Simulation summary

Crystal; Case; Functional; Remark; Result
a-SiCN:H (21 at.% H, Si46N32C26H28); reaction Si-H + NH3 → Si-NH2 + H2 of one molecule with one Si-H bond, at one Si–H bond of length 1.49 Å chosen for a low saddle-point energy, with nearest neighbours 1 H and 3 C for the attacked atom and 1 Si for the leaving atom; transition-state theory on r2SCAN+rVV10; "not checked against measurements; the glass is a bond-switching model; other bonds change too; this glass's gap and easiest reactions may be those of defects; the highest of 2 saddles; no tunnelling or back reaction"; "log10 of the rate constant in s⁻¹ from the pre-reaction complex at 400 °C 1.3; reaction rate per bond at 400 °C in equilibrium with a gas reservoir at 1 bar (log10 of the value in s⁻¹) -2.7; log10 of the rate constant in s⁻¹ from the pre-reaction complex at 900 °C 5.3; reaction rate per bond at 900 °C in equilibrium with a gas reservoir at 1 bar (log10 of the value in s⁻¹) 0.4"
gas-phase reaction SiH3F → SiHF + H2; -; transition-state theory on ωB97M-V//PBE0-D3(BJ) with Lindemann falloff; this method missed its lab check on main-group rates; log10(k_uni/s⁻¹) at 300 °C, 100 Pa N2 buffer gas -12.5
amorphous Al2SiO5; reaction Si-O + NH3 → Si-NH2 + H-O of one molecule with one Si-O bond, at one 1.57 Å bond picked for a low transition state, with the attacked Si bonded to 4 O, and the leaving O to 1 Si and 1 Al at an angle of 147° to the bond; transition-state theory on r2SCAN+rVV10; "not checked against measurements; a learned potential made the glass; other bonds change too; the search is unsure in glasses with a metal; includes the molecule's move from another atom, where it may react more easily; the attacked bond doesn't fully break; no tunnelling or back reaction"; "log10 of the rate constant in s⁻¹ from the pre-reaction complex at 400 °C 2.3; log10 of the rate constant in s⁻¹ from the pre-reaction complex at 900 °C 6.8"
the gas-phase reaction SiH2Cl2 → SiHCl + HCl; -; transition-state theory on ωB97M(2)//PBE0-D3(BJ) with Lindemann falloff; the same calculation in ωB97M-V missed its lab check on main-group rates; log10(k_uni/s⁻¹) at 300 °C, 100 Pa N2 buffer gas -14.0
inward diffusion of B at the ferromagnetic Co(0001) surface; 2.1 boron atoms nm⁻², surface to subsurface (depth ≤ 2.15 Å), most stable site in each region; rev-vdW-DF2 + harmonic transition-state theory; not checked against measurements; "log₁₀(k/s⁻¹) at 200 °C -2.8; log₁₀(k/s⁻¹) at 300 °C -0.1; log₁₀(k/s⁻¹) at 400 °C 1.8"
H-containing amorphous SiBCN (8 at.% H, simulated as Si28B24N54C8H10); reaction B-C + H2 → B-H + H-C of one molecule with one B-C bond, at one 1.42 Å bond picked for a low product, with the attacked B bonded to 1 N and 1 C, and the leaving C to 1 B and 2 Si at angles of 117° and 125° to the bond; transition-state theory on r2SCAN+rVV10; "not checked against measurements; the glass is a bond-switching model; other bonds change too; this glass's gap and easiest reactions may be those of defects; the attacked bond doesn't fully break; no tunnelling or back reaction"; "log10 of the rate constant in s⁻¹ from the pre-reaction complex at 400 °C -0.4; reaction rate per bond at 400 °C in equilibrium with a gas reservoir at 1 bar (log10 of the value in s⁻¹) -3.1; log10 of the rate constant in s⁻¹ from the pre-reaction complex at 900 °C 3.9; reaction rate per bond at 900 °C in equilibrium with a gas reservoir at 1 bar (log10 of the value in s⁻¹) 1.0"
out-diffusion of nitrogen at the (110) face of molybdenum; θ_N = 5.3 nm⁻² (3 atoms/cell), least-bound atom, IS: lowest minimum at depth 2.15–4.3 Å, FS: lowest subsurface minimum at depth ≤ 2.15 Å, rest of the adlayer still adsorbed; rev-vdW-DF2 + harmonic transition-state theory; not checked against measurements; "log₁₀(k/s⁻¹) at 200 °C -0.7; log₁₀(k/s⁻¹) at 300 °C 1.7; log₁₀(k/s⁻¹) at 400 °C 3.4"
amorphous carbon-doped silicon oxide (SiCOH) with a methyl/Si molar ratio of two thirds (represented by Si27C18O45H54); reaction Si-CH3 + H2O → Si-OH + CH4 of one molecule with one Si-CH3 bond, one bond chosen for a low TS, 1.83 Å long, coordination 3 O + 1 C at the attacked Si and 3 H + 1 Si at the leaving C, angles to the bond at that C 111°, 111°, 111°; transition-state theory on r2SCAN+rVV10; "not checked against measurements; the glass is a bond-switching model; may be several orders of magnitude too high; no tunnelling or back reaction"; "log10 of the rate constant in s⁻¹ from the pre-reaction complex at 25 °C -19.8; reaction rate per bond at 25 °C in equilibrium with a gas reservoir at 1 bar (log10 of the value in s⁻¹) -21.0"
the gas-phase reaction SiH3Cl → SiH2 + HCl; -; transition-state theory on CCSD(T)//ωB97M-V with Lindemann falloff; "the same calculation in ωB97M-V missed its lab check on main-group rates; the saddle lies below the separated products"; log10(k_uni/s⁻¹) at 300 °C, 100 Pa N2 buffer gas -14.8
the gas-phase reaction cyclo[CH(SiH3)CHCHCHCH] → cyclo[C(SiH2)CHCHCHCH] + H2; -; transition-state theory on PBE0-D3(BJ) with Lindemann falloff; the same calculation in ωB97M-V missed its lab check on main-group rates; log10(k_uni/s⁻¹) at 300 °C, 100 Pa N2 buffer gas -13.2
the gas-phase reaction AlH2F → AlH + HF; -; transition-state theory on CCSD(T)//PBE0-D3(BJ) with Lindemann falloff; the same calculation in ωB97M-V missed its lab check on main-group rates; log10(k_uni/s⁻¹) at 300 °C, 100 Pa N2 buffer gas -19.0
gas-phase reaction Hhfac → CF3CCC(CF3)O + H2O; Hhfac: hexafluoroacetylacetone (enol), hfac: hexafluoroacetylacetonate; transition-state theory on ωB97M-V//PBE0-D3(BJ) with Lindemann falloff; this method missed its lab check on main-group rates; log10(k_uni/s⁻¹) at 300 °C, 100 Pa N2 buffer gas -17.9